Task: estimate the HSE06@PBE result for the (11-20) trigonal InAlAsP surface (space group P3m1) (8.2-Å-thick slab).
Answer: ionisation energy 5.85 eV

Task: estimate the LDA+U result for Li2CdMn3O8 (space group R-3m).
Answer: highest spin magnetic moment among all atomic sites 2.966 μB

Task: estimate the LDA result for a (110)-oriented surface of monoclinic magnesium metavanadate (MgV2O6) (space group C2/m) (12.7-Å-thick slab).
Answer: mean distance to the closest neighbouring atom 1.727 Å, film thickness (nucleus to nucleus) 11.65 Å and smallest interatomic separation 1.626 Å

Q: What does PBE give for the (0001) C40 niobium digermanide surface (11.4-Å-thick slab)?
A: The mean distance to the closest neighbouring atom is 2.635 Å, the film thickness (nucleus to nucleus) is 9.421 Å and the smallest interatomic separation is 2.587 Å.

Q: What does rev-vdW-DF2 give for a two-dimensional crystal of orthorhombic Sn2SSe (space group Amm2) (thickness 1 layer)?
A: The E_form is -0.38 eV/atom.

Q: What does LDA give for the (110) B2 ZrRu surface (space group Pm-3m) (4.6-Å-thick slab)?
A: The theoretical bandgap is 0.00 eV.

Task: estimate the PBEsol result for tetragonal AlInP2 (space group P-4m2).
Answer: crystal density 3.718 g/cc, mean distance to the closest neighbouring atom 2.420 Å, mean separation ⟨d⟩ between aluminum and its 4 closest neighbors 2.385 Å and mean separation ⟨d⟩ between indium and its 4 closest neighbors 2.527 Å

Q: What does PBEsol give for orthorhombic Ta2CN (space group Imm2)?
A: The volume per atom is 10.9 Å³ per atom.

Q: What does r²SCAN+D3(BJ) give for a neutral S vacancy (V(S)) (site 3 of 3) in monoclinic PdTa2S3Se3 (space group Cm) (supercell size: 27 atoms)?
A: The mean outward NN displacement Δr around the defect is -0.014 Å and the maximum host-atom displacement is 0.305 Å.

Q: What does PBE+D3(BJ) give for the (100) orthorhombic KC surface (space group Immm) (11.7-Å-thick slab) (remark: doubtful: it includes the strain energy of another functional's geometry)?
A: The γ_surf is 0.40 J/m².

Task: estimate the MACE-MPA-0 (machine-learned potential) result for a neutral In vacancy (V(In)) in rhombohedral InGa2AlO6 (space group R3) (40-atom host supercell, chemical potentials taken from the elemental phases).
Answer: E_f 7.38 eV

Q: What does PBE give for the (11-20) rhombohedral Al2NP surface (space group R3m) (6.9-Å-thick slab) (remark: doubtful: it includes the strain energy of another functional's geometry)?
A: The γ_surf is 0.48 J/m².

Task: estimate the PET-MAD-S 1.6 (machine-learned potential) result for a neutral Si vacancy (V(Si)) (next to 1 Mo, 5 Si, 3 Ta and 1 W) in orthorhombic TaWMoSi6 (space group Fmm2) (27-atom host supercell, chemical potentials taken from the elemental phases).
Answer: E_f 2.26 eV

Q: What does PBE give for the (100) monoclinic Co2GeSi surface (space group P2_1) (4.5-Å-thick slab)?
A: The electron work function is 4.32 eV.

Task: estimate the PBEsol result for a W-for-Ti substitution (W(Ti)) (next to 6 N) in rhombohedral Ti2CN (space group R-3m) (25% W substitution).
Answer: DOS within ~0.4 eV of E_F 0.329 states/eV per atom

Q: What does PBEsol give for a neutral Pt vacancy (V(Pt)) in cubic PtInAl (space group F-43m) (supercell size: 24 atoms) (remark: doubtful)?
A: The DOS within ~0.4 eV of E_F is 0.431 states/eV per atom.

Task: estimate the PW91 result for Co3Fe2Ni (space group Pmm2).
Answer: theoretical bandgap 0.00 eV

Q: What does PBE give for monoclinic Cd2Zn4S3Te2Se (space group Cm) (remark: doubtful: the gap is so narrow that the bands may be inverted)?
A: The hole effective mass m_h* harmonically averaged over directions is 0.184 mₑ.

Q: What does PBE give for a (0001) film of Al (about 12 Å thick)?
A: The electron work function is 4.04 eV.

Q: What does TPSS give for monoclinic CrWMoO9 (space group P2/m)?
A: The DOS within ~0.4 eV of E_F is 0.243 states/eV per atom.

Task: estimate the PBE result for As substituting for Te (next to 3 Sb) in a sheet of BiSbSTe2 (12.5% As) (remark: doubtful: the k-mesh, or the interpolation on it, may be too coarse).
Answer: net μ_spin per cell 0.999 μB and highest spin magnetic moment among all atomic sites 0.210 μB

Q: What does r2SCAN give for a neutral N vacancy (V(N)) in hexagonal lithium nitride (Li3N) (space group P6/mmm) (supercell size: 32 atoms)?
A: The highest spin magnetic moment among all atomic sites is 0.041 μB.

Task: estimate the PBEsol result for the (100) surface of Pt2GaSb (space group Pmn21) (5.7 Å film).
Answer: electron work function 4.82 eV

Task: estimate the PBEsol result for a N-for-C substitution (N(C)) in tetragonal Sc3PbC (space group P4/mmm) (doped with 12.5% nitrogen, biaxially strained by -1.5% in the ordered crystal's own (001) plane).
Answer: DOS within ~0.4 eV of E_F 0.489 states/eV per atom